Relaxed structures from a DFT study of Ir on Ga's site in GaAlAs2 (P-4m2)

They can include metastable forms and reference structures, such as a clean host or a free molecule. Learned potentials proposed many of the starting structures, and made any amorphous part.

A periodic cell (Al12As24Ga11Ir, charge -2), relaxed in DD-RSH-CAM:
48
Lattice="-4.0142 -8.0284 -5.6691 4.0142 -8.0284 5.6691 -8.0284 4.0142 5.6691" pbc="T T T"
Al -1.997 -10.049 -2.808
Al -6.015 -6.002 -2.827
Al -2.046 -6.022 -2.832
As -2.012 -12.082 -1.44
As -6.036 -8.01 -1.414
As -1.986 -8.028 -1.417
As -5.988 -3.985 -1.425
As -1.978 -3.976 -1.448
Ga -0.039 -12.207 0.048
Ga -4.007 -8.02 -0.006
Ga 0.001 -8.028 0.022
Ga -8.035 -4.015 -0.043
Ga -3.979 -3.981 -0.01
Ga 0.017 -3.861 0.027
As 0.015 -10.092 1.403
As -4.019 -10.034 1.413
As -8.026 -6.014 1.431
As -4.022 -6.006 1.424
As -0.02 -5.957 1.382
As -8.046 -2.019 1.431
As -3.996 -1.982 1.427
As 0.068 -1.809 1.446
As -0.038 -14.269 1.454
Al -1.997 -10.03 2.817
Al 2.011 -9.973 2.839
Al 1.966 -6.06 2.818
Al -6.033 -6.05 2.847
Al -2.009 -6.016 2.827
Al -6.022 -1.994 2.827
Al -1.951 -1.965 2.814
Al -6.015 -10.118 2.853
As -6.065 -8.077 4.239
As -2.05 -8.027 4.228
As 2.013 -7.999 4.244
As -6.028 -4.017 4.231
As -2.01 -4.001 4.218
As -6.013 0.019 4.232
As -6.026 -12.087 4.268
Ga 0.016 -8.028 5.602
Ga -4.053 -8.041 5.663
Ga -4.011 -4.023 5.663
Ga 0.001 -4.032 5.664
Ga -4.019 -0.009 5.69
As -4.006 -6.029 7.095
As 0.016 -6.048 7.073
As -4.021 -2.026 7.108
Al -1.971 -5.987 8.491
Ir -4.027 -4.022 11.249

A periodic cell (Al12As24Ga11Ir, charge -1, net moment 1 μB), relaxed in DD-RSH-CAM:
48
Lattice="-4.0142 -8.0284 -5.6691 4.0142 -8.0284 5.6691 -8.0284 4.0142 5.6691" pbc="T T T"
Al -5.987 -6.03 -2.844
As -1.991 -12.084 -1.439
As -6.022 -8.02 -1.419
As -1.975 -8.027 -1.4
As -6.02 -4.013 -1.439
As -1.996 -3.973 -1.446
Ga -8.084 -4.018 -0.052
Ga 0.006 -12.192 0.008
Ga -8.031 -8.022 -0.001
Ga -4.005 -8.029 0.003
Ga -4.006 -3.995 -0.012
As 0.008 -10.102 1.381
As -4.015 -10.047 1.422
As -8.016 -6.011 1.419
As -4.006 -6.012 1.42
As -0.011 -5.953 1.368
As -8.014 -2.018 1.412
As -3.979 -1.986 1.414
As 0.052 -14.232 1.458
As 0.095 -1.846 1.473
Al -6.024 -10.107 2.845
Al -1.99 -10.048 2.813
Al -6.018 -6.036 2.829
Al -1.991 -6.018 2.818
Al -6.001 -1.991 2.814
Al -1.954 -1.977 2.82
Al -9.98 -6.028 2.883
Al -10.001 -2.007 2.862
As 1.974 -8.002 4.123
As -6.028 -8.066 4.215
As -2.007 -8.035 4.214
As -6.014 -4.012 4.217
As -1.988 -4.008 4.214
As -6.015 0.024 4.217
As -6.152 -12.062 4.316
Ga -4.016 -8.044 5.643
Ga 0.035 -8.02 5.619
Ir 3.841 -8.05 5.64
Ga -4.001 -4.017 5.643
Ga -8.004 -4.014 5.682
Ga 0.017 -4.028 5.661
Ga -8.016 0.143 5.67
As -3.992 -6.029 7.064
As 0.021 -6.031 7.088
As -4.004 -2.013 7.073
Al -6.038 -1.997 8.433
Al -6.015 -6.009 8.45
Al -1.99 -5.974 8.5

A periodic cell (Al12As24Ga11Ir, net moment 2 μB), relaxed in HSE06:
48
Lattice="-4.0142 -8.0284 -5.6691 4.0142 -8.0284 5.6691 -8.0284 4.0142 5.6691" pbc="T T T"
Al -6.038 -6.043 -2.821
As -2.016 -12.054 -1.43
As -6.037 -8.03 -1.394
As -1.994 -8.025 -1.4
As -6.009 -4.021 -1.426
As -2.014 -4.004 -1.434
Ga -4.012 -8.024 0.01
Ga -8.028 -4.016 -0.012
Ga -4.012 -4.008 0.006
Ir -0.002 -0.003 -0.002
As -0.003 -14.154 1.44
As 0.008 -10.069 1.426
As -4.008 -10.039 1.419
As -8.032 -6.011 1.424
As -4.016 -6.017 1.429
As 0 -5.993 1.423
As -8.024 -2.011 1.412
As -4.02 -1.998 1.427
As 0.006 -1.913 1.445
Al -6.019 -10.05 2.829
Al -2.003 -10.043 2.841
Al -6.028 -6.026 2.84
Al -2.007 -6.02 2.841
Al 2.008 -6.03 2.837
Al -10.015 -2.021 2.841
Al -6.028 -1.997 2.838
Al -2.018 -1.989 2.847
Al -10.02 -6.007 2.853
As -6.022 -8.046 4.238
As -2.01 -8.033 4.242
As -6.026 -4.012 4.238
As -2.005 -4.011 4.241
As -6.022 0.019 4.242
As -6.046 -12.036 4.28
As 2.03 -8.025 4.286
Ga -8.03 -8.091 5.654
Ga -4.016 -8.029 5.665
Ga 0 -8.03 5.665
Ga -8.017 -4.015 5.682
Ga -4.016 -4.012 5.663
Ga -0.001 -4.019 5.672
Ga -4.03 0.002 5.689
Ga -8.031 0.057 5.659
As -4.013 -6.018 7.087
As -0.006 -6.024 7.09
As -4.019 -2.016 7.095
Al -6.011 -6.011 8.505
Al -2.011 -6.003 8.504

A periodic cell (Al12As24Ga11Ir, charge +2), relaxed in HSE06:
48
Lattice="-4.0142 -8.0284 -5.6691 4.0142 -8.0284 5.6691 -8.0284 4.0142 5.6691" pbc="T T T"
Ir -4.011 -8.028 -5.631
Al -6.071 -6.051 -2.833
As -2.044 -4.035 -1.454
As -2.031 -12.026 -1.429
As -6.013 -8.034 -1.422
As -2.014 -8.035 -1.411
As -6.041 -4.028 -1.445
Ga -4.036 -12.015 -0.003
Ga -4.019 -8.03 0.014
Ga -8.021 -4.029 0.04
Ga -4.038 -4.033 -0.006
As -0.006 -1.993 1.348
As -0.02 -14.078 1.361
As -4.026 -10.041 1.442
As -8.016 -6.039 1.418
As -4.004 -6.024 1.416
As 0.023 -6.028 1.444
As -8.02 -2 1.402
As -4.024 -2.022 1.406
As 0.014 -10.033 1.452
Al -6.056 -10.001 2.821
Al -2.012 -10.041 2.836
Al -10.008 -5.992 2.818
Al -6.003 -6.013 2.823
Al -2.002 -6.014 2.826
Al -10.008 -2.051 2.81
Al -6.023 -2.025 2.82
Al -2.042 -1.983 2.822
As -5.994 -8.021 4.233
As -1.966 -8.027 4.226
As -6.024 -4.017 4.231
As -1.994 -4 4.211
As -6.014 -0.015 4.225
As -6.112 -12.04 4.307
As 2.098 -8.026 4.323
Ga -8.015 -7.977 5.592
Ga -3.98 -8.031 5.65
Ga -4.009 -4.007 5.629
Ga -8.034 -0.058 5.584
Ga -0.016 -8.02 5.733
Ga -8.014 -4.016 5.654
Ga -4.013 0.001 5.655
As -4.011 -6.012 7.048
As -0.034 -5.981 7.101
As -4.009 -2.015 7.056
Al -5.973 -6.057 8.486
Al -2.061 -6.054 8.495
Al -5.969 -1.964 8.49

A periodic cell (Al12As24Ga11Ir, charge +1, atomic moments summing to 0.6 μB), relaxed in HSE06:
48
Lattice="-4.0142 -8.0284 -5.6691 4.0142 -8.0284 5.6691 -8.0284 4.0142 5.6691" pbc="T T T"
Al -6.043 -6.042 -2.813
As -2.008 -12.057 -1.418
As -6.02 -8.028 -1.404
As -2.002 -8.028 -1.39
As -6.061 -4.02 -1.422
As -2.034 -4.001 -1.426
Ga -4.015 -12.036 0.005
Ga -4.017 -8.023 0.023
Ga -8.09 -4.021 0.02
Ga -4.042 -4.013 0.007
Ir -0.039 -0.002 0.022
As 0.022 -14.13 1.443
As 0.011 -10.069 1.421
As -4.02 -10.043 1.436
As -8.034 -6.026 1.425
As -4.011 -6.015 1.428
As 0.008 -5.997 1.419
As -8.031 -2.002 1.41
As -4.008 -2.002 1.42
As 0.03 -1.933 1.443
Al -6.057 -10.02 2.806
Al -2.001 -10.049 2.833
Al -6.021 -6.017 2.829
Al -1.997 -6.016 2.831
Al -6.025 -2.007 2.82
Al -2.019 -1.987 2.849
Al -10 -6.009 2.874
Al -10 -2.023 2.864
As -6.005 -8.038 4.227
As -1.954 -8.036 4.226
As 2.104 -8.022 4.211
As -6.029 -4.011 4.229
As -1.992 -4.011 4.23
As -6.036 0.004 4.229
As -6.153 -12.04 4.264
Ga -8.009 -8.073 5.636
Ga -3.979 -8.044 5.635
Ga -4.014 -4.016 5.633
Ga -8.039 0.038 5.64
Ga 0.048 -8.025 5.686
Ga -8.013 -4.014 5.675
Ga -4.029 0.014 5.656
As -4.012 -6.031 7.04
As -4.017 -2.007 7.043
As -0.006 -6.008 7.1
Al -5.992 -6.052 8.462
Al -2.046 -6.041 8.478
Al -5.993 -1.972 8.462

A periodic cell (Al12As24Ga11Ir, atomic moments summing to 1.3 μB), relaxed in HSE06:
48
Lattice="-4.0142 -8.0284 -5.6691 4.0142 -8.0284 5.6691 -8.0284 4.0142 5.6691" pbc="T T T"
Al -6.042 -6.032 -2.827
As -2.011 -12.056 -1.431
As -6.03 -8.026 -1.413
As -2 -8.026 -1.412
As -6.014 -4.012 -1.431
As -2.006 -4.002 -1.437
Ga -4.015 -8.02 0.002
Ga -8.028 -4.02 -0.011
Ga -4.011 -4.008 -0.005
As -0.011 -14.164 1.439
As 0.014 -10.069 1.415
As -4.015 -10.033 1.416
As -8.025 -6.02 1.422
As -4.013 -6.015 1.421
As 0.003 -5.989 1.41
As -8.029 -2.01 1.412
As -4.014 -2.001 1.413
As 0.014 -1.9 1.44
Al -6.024 -10.053 2.829
Al -2.002 -10.041 2.824
Al -10.015 -6.012 2.847
Al -6.021 -6.027 2.835
Al -2.005 -6.019 2.829
Al -10.024 -2.019 2.835
Al -6.024 -2.003 2.825
Al -2.014 -1.989 2.836
As -6.024 -8.046 4.236
As -2.013 -8.034 4.229
As -6.027 -4.013 4.235
As -2.009 -4.011 4.233
As -6.02 0.006 4.238
As -6.039 -12.051 4.265
As 2.025 -8.019 4.266
Ga -8.03 -8.099 5.657
Ga -4.015 -8.034 5.66
Ga -0.002 -8.026 5.654
Ga -8.022 -4.013 5.674
Ga -4.016 -4.02 5.658
Ga -0.003 -4.01 5.665
Ga -4.021 -0.002 5.679
Ga -8.026 0.066 5.656
As -4.011 -6.025 7.08
As -0.006 -6.019 7.081
As -4.015 -2.019 7.083
Al -6.007 -6.011 8.497
Al -2.009 -6.017 8.495
Al -6.017 -2.01 8.492
Ir -4.017 -4.016 11.307

A periodic cell (Al12As24Ga11Ir, charge -1, atomic moments summing to 2 μB), relaxed in HSE06:
48
Lattice="-4.0142 -8.0284 -5.6691 4.0142 -8.0284 5.6691 -8.0284 4.0142 5.6691" pbc="T T T"
Ir -4.011 -8.026 -5.661
Al -6.001 -6.013 -2.857
Al -2.026 -10.048 -2.849
Al -2.023 -6.007 -2.844
As -2.007 -12.055 -1.431
As -6.022 -8.025 -1.442
As -2.002 -8.028 -1.444
As -6.02 -4.011 -1.429
As -1.993 -4.004 -1.425
Ga -0.012 -12.068 0.015
Ga -4.009 -8.021 -0.018
Ga -0.006 -8.027 -0.001
Ga -8.044 -4.011 -0.022
Ga -4.007 -4.001 -0.012
Ga 0.003 -3.995 0.017
As 0.009 -14.073 1.409
As -4.017 -10.027 1.409
As 0.003 -10.039 1.411
As -8.032 -6.02 1.417
As -4.012 -6.015 1.414
As 0.005 -6.021 1.419
As -8.034 -2.009 1.419
As -4.01 -2 1.416
As 0.004 -1.987 1.404
Al -6.017 -10.057 2.847
Al -2.006 -10.036 2.825
Al 2.001 -10.018 2.847
Al 2.007 -6.05 2.85
Al -6.024 -6.027 2.829
Al -2.005 -6.026 2.834
Al -6.021 -2.001 2.825
Al -1.985 -2.011 2.816
As -6.035 -8.034 4.241
As -2.019 -8.035 4.242
As -6.024 -4.014 4.236
As -2.017 -4.016 4.242
As -6.022 0.002 4.24
As -6.049 -12.041 4.265
As 2.046 -8.038 4.266
Ga 0.022 -8.027 5.639
Ga -4.026 -8.028 5.669
Ga -4.018 -4.024 5.679
Ga 0.001 -4.019 5.665
Ga -4.01 -0.004 5.666
As -4.017 -6.028 7.102
As 0.001 -6.029 7.084
As -4.014 -2.011 7.094
Al -1.998 -6 8.516

A periodic cell (Al12As24Ga11Ir, charge -2, atomic moments summing to 1.3 μB), relaxed in HSE06:
48
Lattice="-4.0142 -8.0284 -5.6691 4.0142 -8.0284 5.6691 -8.0284 4.0142 5.6691" pbc="T T T"
Al -5.95 -6.014 -2.868
Al -2.008 -10.068 -2.807
Al -2.013 -5.987 -2.809
As -1.988 -12.089 -1.415
As -6.014 -8.019 -1.436
As -1.993 -8.027 -1.431
As -6.025 -4.013 -1.431
As -1.976 -3.973 -1.409
Ga -8.02 -8.025 -0.002
Ga -4.004 -8.024 -0.007
Ga -0.005 -8.029 0.005
Ga -8.083 -4.003 -0.044
Ga -4.006 -3.986 -0.019
Ga -0.008 -12.146 0.052
Ga 0.009 -3.918 0.052
As 0.067 -14.159 1.426
As -0.008 -10.067 1.38
As -4.021 -10.037 1.416
As -8.033 -6.011 1.421
As -4.01 -6.004 1.415
As -0.016 -5.994 1.381
As -8.032 -2.009 1.429
As -3.983 -1.992 1.422
As 0.068 -1.916 1.441
Al -1.998 -10.04 2.823
Al 1.981 -10.022 2.814
Al -6.027 -6.035 2.83
Al -1.999 -6.029 2.832
Al 1.978 -6.041 2.807
Al -6.007 -1.985 2.821
Al -1.937 -2.002 2.812
Al -6.023 -10.094 2.865
As 1.983 -8.028 4.148
As -6.045 -8.048 4.239
As -2.022 -8.038 4.245
As -6.023 -4.01 4.229
As -2.012 -4.016 4.239
As -6.022 0.017 4.243
As -6.133 -12.043 4.32
Ga 0.046 -8.023 5.62
Ir 3.872 -8.043 5.634
Ga -4.033 -8.034 5.665
Ga -4.016 -4.027 5.674
Ga 0.011 -4.034 5.667
As -4.01 -6.032 7.099
As 0.017 -6.035 7.096
As -4.013 -2.01 7.088
Al -1.99 -5.967 8.532

A periodic cell (Al12As24Ga11Ir, charge -4), relaxed in HSE06:
48
Lattice="-4.0142 -8.0284 -5.6691 4.0142 -8.0284 5.6691 -8.0284 4.0142 5.6691" pbc="T T T"
Al -2.084 -10.063 -2.857
Al -5.941 -5.974 -2.893
Al -2.064 -5.96 -2.83
As -6.015 -8 -1.461
As -2.003 -8.014 -1.467
As -2.013 -12.076 -1.425
As -5.979 -3.978 -1.426
As -1.938 -3.968 -1.397
Ga -8.009 -8.034 0.008
Ga -4 -8.011 -0.022
Ga -0.028 -7.997 0.001
Ga -8.027 -3.988 -0.045
Ga -3.969 -3.957 -0.022
Ga -0.067 -12.101 0.095
Ga 0.011 -3.917 0.12
As 0.037 -14.116 1.395
As -4.054 -10.014 1.41
As -0.025 -10.004 1.395
As -8.047 -6.008 1.431
As -4.022 -5.986 1.413
As -0.007 -6.011 1.431
As -8.048 -1.998 1.449
As -3.993 -1.973 1.428
As 0.024 -1.851 1.355
Al -2.026 -10.014 2.817
Al -6.04 -6.043 2.844
Al -2.017 -6.032 2.844
Al -6.013 -1.973 2.836
Al -1.918 -1.998 2.785
Al -6.044 -10.096 2.923
Al 1.957 -9.976 2.871
Al 1.982 -6.116 2.908
As -6.026 -4.009 4.242
As -2.031 -4.01 4.241
As -6.018 -12.054 4.296
As 2.115 -8.066 4.29
As -6.092 -8.033 4.279
As -2.078 -8.033 4.253
As -6.028 0.02 4.271
Ir -7.975 -11.975 5.607
Ga 0.065 -8.029 5.556
Ga -4.068 -8.016 5.688
Ga -4.018 -4.029 5.709
Ga -0.002 -4.031 5.672
As 0.026 -6.056 7.066
As -4.022 -6.029 7.149
As -4.029 -2.011 7.132
Al -1.953 -5.963 8.542

A periodic cell (Al12As24Ga11Ir, charge -3, atomic moments summing to 0.7 μB), relaxed in HSE06:
48
Lattice="-4.0142 -8.0284 -5.6691 4.0142 -8.0284 5.6691 -8.0284 4.0142 5.6691" pbc="T T T"
Al -5.955 -5.997 -2.881
Al -2.053 -10.062 -2.839
Al -2.058 -5.984 -2.839
As -1.992 -8.02 -1.453
As -2.004 -12.082 -1.429
As -6.022 -8.009 -1.445
As -5.977 -3.991 -1.435
As -1.954 -3.975 -1.421
Ga -8.017 -8.029 0.01
Ga -3.999 -8.009 -0.028
Ga -0.018 -8.021 0.009
Ga -8.018 -3.991 -0.047
Ga -3.974 -3.971 -0.024
Ga -0.042 -12.159 0.077
Ga 0.012 -3.895 0.077
As 0.022 -14.212 1.393
As 0 -10.056 1.39
As -4.02 -10.018 1.394
As -8.042 -6.005 1.424
As -4.021 -5.995 1.409
As -0.01 -5.991 1.398
As -8.044 -2.001 1.438
As -3.998 -1.987 1.429
As 0.024 -1.854 1.409
Al -2.003 -10.025 2.816
Al -6.038 -6.036 2.838
Al -2.013 -6.028 2.83
Al -6.019 -1.975 2.833
Al -1.943 -2 2.807
Al -6.004 -10.086 2.864
Al 1.981 -9.98 2.857
Al 1.977 -6.089 2.858
As -2.069 -8.032 4.243
As -6.03 -4.006 4.239
As -2.028 -4.019 4.242
As -6.003 -12.031 4.279
As -6.075 -8.043 4.253
As 2.019 -8.037 4.261
As -6.021 0.028 4.256
Ga 0.021 -8.033 5.596
Ga -4.063 -8.024 5.674
Ga -4.021 -4.03 5.692
Ga 0.003 -4.037 5.665
As -4.016 -6.029 7.126
As 0.016 -6.049 7.079
As -4.019 -2.014 7.113
Al -1.97 -5.954 8.532
Ir -4.008 -4.025 11.216

A periodic cell (Al12As24Ga11Ir), relaxed in HSE06:
48
Lattice="-4.0142 -8.0284 -5.6691 4.0142 -8.0284 5.6691 -8.0284 4.0142 5.6691" pbc="T T T"
Al -1.973 -10.033 -2.758
Al -6.016 -6.031 -2.801
Al -1.966 -6.011 -2.764
As -1.986 -12.083 -1.415
As -6.024 -8.02 -1.392
As -1.99 -8.022 -1.376
As -6.087 -4.011 -1.405
As -2.023 -3.972 -1.403
Ga -3.997 -12.056 0.004
Ga -4.013 -8.021 0.028
Ga -8.16 -4.013 -0.006
Ga -4.048 -3.994 0.009
Ga -0.008 -3.893 0.016
As 0.009 -10.098 1.39
As -4.014 -10.049 1.428
As -8.051 -6.014 1.428
As -4.014 -6.007 1.432
As -0.004 -5.969 1.394
As -8.043 -2.004 1.411
As -3.995 -1.987 1.428
As 0.053 -14.184 1.508
As 0.053 -1.872 1.502
Al -1.991 -10.056 2.826
Al -6.056 -10.047 2.793
Al -6.034 -6.026 2.828
Al -1.992 -6.023 2.831
Al -6.028 -1.993 2.816
Al -1.994 -1.984 2.863
As 2.12 -8.03 4.119
As -6.211 -12.046 4.231
As -6.018 -8.057 4.218
As -1.939 -8.046 4.228
As -6.034 -4.009 4.223
As -1.99 -4.018 4.235
As -6.049 0.02 4.227
Ga -3.982 -8.053 5.62
Ga 0.114 -8.029 5.641
Ga -4.017 -4.023 5.63
Ga -8.004 -8.156 5.677
Ir 3.925 -8.025 5.681
Ga -8.012 -4.013 5.69
Ga -4.041 0.025 5.656
As -4.009 -6.044 7.029
As -4.023 -2.004 7.029
As 0.019 -6.031 7.095
Al -6.004 -6.053 8.436
Al -6.01 -1.983 8.438
Al -2.031 -6.023 8.463

A periodic cell (Al12As24Ga11Ir, charge -2), relaxed in HSE06:
48
Lattice="-4.0142 -8.0284 -5.6691 4.0142 -8.0284 5.6691 -8.0284 4.0142 5.6691" pbc="T T T"
Al -1.998 -10.05 -2.805
Al -6.013 -6.003 -2.834
Al -2.048 -6.018 -2.833
As -2.008 -12.085 -1.432
As -6.032 -8.01 -1.416
As -1.988 -8.024 -1.417
As -5.991 -3.986 -1.425
As -1.967 -3.982 -1.437
Ga -8.028 -8.037 0.02
Ga -4.006 -8.014 -0.007
Ga -0.003 -8.03 0.02
Ga -8.032 -4.015 -0.04
Ga -3.98 -3.979 -0.021
Ga 0.019 -3.86 0.04
Ga -0.036 -12.205 0.052
As -0.034 -14.269 1.449
As 0.022 -10.09 1.397
As -4.018 -10.028 1.407
As -8.027 -6.017 1.429
As -4.021 -5.998 1.415
As -0.02 -5.961 1.375
As -8.049 -2.016 1.427
As -3.998 -1.989 1.424
As 0.067 -1.81 1.453
Al -1.993 -10.03 2.814
Al 2.01 -9.981 2.846
Al 1.967 -6.059 2.816
Al -6.031 -6.049 2.846
Al -2.011 -6.019 2.825
Al -6.024 -1.99 2.826
Al -1.954 -1.97 2.815
Al -6.014 -10.109 2.85
As -6.065 -8.073 4.248
As -2.052 -8.029 4.234
As 2 -8 4.243
As -6.03 -4.016 4.235
As -2.016 -4.006 4.227
As -6.015 0.018 4.245
As -6.015 -12.079 4.267
Ga 0.012 -8.032 5.604
Ga -4.052 -8.038 5.666
Ga -4.016 -4.029 5.667
Ga 0 -4.028 5.663
As -4.008 -6.03 7.099
As 0.013 -6.045 7.066
As -4.021 -2.027 7.101
Al -1.971 -5.988 8.496
Ir -4.028 -4.027 11.23

A periodic cell (Al12As24Ga11Ir, charge -1, atomic moments summing to 0.6 μB), relaxed in HSE06 with forces of up to 0.12 eV/Å left:
48
Lattice="-4.0142 -8.0284 -5.6691 4.0142 -8.0284 5.6691 -8.0284 4.0142 5.6691" pbc="T T T"
Al -5.987 -6.029 -2.847
As -1.988 -12.085 -1.429
As -6.017 -8.019 -1.419
As -1.979 -8.027 -1.402
As -6.023 -4.012 -1.438
As -1.985 -3.976 -1.431
Ga 0.006 -12.193 0.017
Ga -8.027 -8.023 -0.003
Ga -4.004 -8.023 0.003
Ga -8.079 -4.013 -0.047
Ga -4.007 -3.992 -0.021
As 0.014 -10.101 1.376
As -4.015 -10.042 1.414
As -8.017 -6.012 1.414
As -4.004 -6.004 1.412
As -0.01 -5.956 1.365
As -8.019 -2.011 1.409
As -3.982 -1.992 1.411
As 0.055 -14.235 1.462
As 0.092 -1.839 1.476
Al -6.025 -10.099 2.841
Al -1.988 -10.046 2.81
Al -6.017 -6.037 2.826
Al -1.993 -6.023 2.819
Al -6.005 -1.99 2.813
Al -1.956 -1.978 2.82
Al -9.984 -6.031 2.882
Al -10.003 -2.002 2.865
As 1.97 -8.005 4.125
As -6.034 -8.063 4.223
As -2.007 -8.039 4.224
As -6.02 -4.012 4.221
As -1.993 -4.011 4.219
As -6.016 0.021 4.228
As -6.135 -12.059 4.309
Ga -4.019 -8.041 5.642
Ga 0.036 -8.024 5.62
Ir 3.85 -8.046 5.618
Ga -4.005 -4.025 5.642
Ga -8.012 -4.014 5.681
Ga 0.015 -4.026 5.659
Ga -8.013 0.145 5.684
As -3.995 -6.032 7.065
As 0.017 -6.032 7.081
As -4.004 -2.019 7.063
Al -6.035 -1.997 8.435
Al -6.015 -6.015 8.456
Al -1.992 -5.981 8.501

A periodic cell (Al12As24Ga11Ir, charge +2), relaxed in DD-RSH-CAM:
48
Lattice="-4.0142 -8.0284 -5.6691 4.0142 -8.0284 5.6691 -8.0284 4.0142 5.6691" pbc="T T T"
Ir -4 -8.031 -5.638
Al -6.08 -6.055 -2.833
As -6.032 -4.025 -1.46
As -2.02 -12.024 -1.433
As -6.022 -8.036 -1.43
As -2.01 -8.035 -1.416
As -2.022 -4.036 -1.45
Ga -4.023 -12.026 -0.004
Ga -4.02 -8.026 0.002
Ga -8.031 -4.022 0.006
Ga -4.022 -4.021 -0.007
As -0.017 -14.105 1.382
As -4.022 -10.041 1.435
As -8.013 -6.025 1.413
As -4.008 -6.021 1.414
As -8.017 -2.009 1.403
As -4.024 -2.004 1.397
As -0.006 -1.97 1.374
As 0.013 -10.034 1.463
As 0.019 -6.033 1.461
Al -6.05 -9.986 2.813
Al -2.016 -10.038 2.831
Al -9.993 -5.988 2.82
Al -6.006 -6.01 2.823
Al -2.011 -6.011 2.826
Al -9.994 -2.052 2.817
Al -6.019 -2.025 2.82
Al -2.057 -1.987 2.828
As -6.018 -8.017 4.233
As -1.991 -8.026 4.215
As -6.021 -4.016 4.229
As -1.997 -4.004 4.215
As -6.022 -0.018 4.228
As -6.124 -12.04 4.273
As 2.126 -8.026 4.301
Ga -8.029 -8.007 5.638
Ga -8.028 -0.034 5.635
Ga -4.007 -8.036 5.657
Ga -0.005 -8.019 5.681
Ga -8.019 -4.018 5.661
Ga -4.013 -4.01 5.651
Ga -4.018 0.004 5.662
As -4.012 -6.019 7.059
As -0.029 -5.997 7.091
As -4.008 -2.009 7.068
Al -5.973 -6.068 8.485
Al -2.054 -6.07 8.486
Al -5.968 -1.955 8.488

A periodic cell (Al12As24Ga11Ir, charge +1, atomic moments summing to 0.7 μB), relaxed in DD-RSH-CAM:
48
Lattice="-4.0142 -8.0284 -5.6691 4.0142 -8.0284 5.6691 -8.0284 4.0142 5.6691" pbc="T T T"
Al -6.036 -6.053 -2.839
As -6.03 -4.026 -1.451
As -2.01 -12.051 -1.423
As -6.023 -8.032 -1.423
As -2.003 -8.034 -1.407
As -2.01 -4.006 -1.442
Ga -4.02 -12.034 0
Ga -4.019 -8.024 0.006
Ga -8.04 -4.016 0.007
Ga -4.014 -4.011 -0.006
As 0.042 -14.145 1.416
As -0.002 -10.054 1.437
As -4.033 -10.043 1.441
As -8.012 -6.022 1.425
As -4.009 -6.015 1.42
As -0.003 -6.013 1.432
As -8.008 -2.006 1.421
As -3.999 -2.003 1.414
As 0.062 -1.929 1.428
Al -6.061 -10.021 2.834
Al -2.018 -10.044 2.83
Al -6.008 -6.015 2.829
Al -2.011 -6.013 2.83
Al -6.005 -2.011 2.826
Al -2.005 -1.986 2.829
Al -9.981 -6.012 2.861
Al -9.989 -2.03 2.85
As -6.018 -8.027 4.231
As -1.998 -8.031 4.217
As 2.057 -8.01 4.205
As -6.023 -4.013 4.229
As -2 -4.006 4.222
As -6.027 -0.006 4.234
As -6.137 -12.043 4.308
Ga -8.021 -8.047 5.652
Ga -4.007 -8.036 5.659
Ga -0.006 -8.024 5.675
Ir 3.95 -8.039 5.67
Ga -8.024 -4.017 5.665
Ga -4.018 -4.012 5.657
Ga -8.029 0.011 5.66
Ga -4.02 0.007 5.667
As -4.015 -6.024 7.068
As -0.017 -6.006 7.104
As -4.019 -2.006 7.071
Al -6.005 -6.04 8.472
Al -2.048 -6.041 8.504
Al -6.009 -1.969 8.467

A periodic cell (Al12As24Ga11Ir, atomic moments summing to 1.3 μB), relaxed in DD-RSH-CAM:
48
Lattice="-4.0142 -8.0284 -5.6691 4.0142 -8.0284 5.6691 -8.0284 4.0142 5.6691" pbc="T T T"
Al -6.035 -6.031 -2.834
As -2.017 -12.05 -1.44
As -6.034 -8.025 -1.425
As -2.002 -8.029 -1.422
As -6.011 -4.013 -1.44
As -2.013 -4.007 -1.446
Ga -4.019 -8.028 -0.004
Ga -8.027 -4.012 -0.01
Ga -4.013 -4.012 0
As -0.009 -14.146 1.43
As 0.012 -10.053 1.434
As -4.013 -10.037 1.42
As -8.023 -6.017 1.423
As -4.012 -6.022 1.422
As 0.003 -6.003 1.428
As -8.026 -2.007 1.422
As -4.014 -2.001 1.421
As 0.012 -1.915 1.432
Al -6.02 -10.055 2.829
Al -2.007 -10.039 2.829
Al -10.018 -6.013 2.837
Al -6.021 -6.026 2.83
Al -2.009 -6.022 2.832
Al -10.027 -2.021 2.83
Al -6.022 -2.007 2.828
Al -2.011 -1.99 2.831
As -6.025 -8.042 4.226
As -2.016 -8.033 4.23
As -6.022 -4.017 4.231
As -2.005 -4.012 4.223
As -6.021 0.005 4.228
As -6.045 -12.049 4.264
As 2.035 -8.02 4.267
Ga -8.032 -8.061 5.655
Ga -4.022 -8.03 5.666
Ga 0.001 -8.029 5.657
Ga -8.025 -4.013 5.669
Ga -4.011 -4.013 5.662
Ga -0.005 -4.018 5.67
Ga -8.032 0.034 5.657
Ga -4.022 0 5.675
As -4.01 -6.02 7.086
As -0.006 -6.026 7.092
As -4.013 -2.014 7.092
Al -6.003 -6.01 8.501
Al -2.009 -6.013 8.497
Al -6.013 -2.012 8.497
Ir -4.014 -4.015 11.323
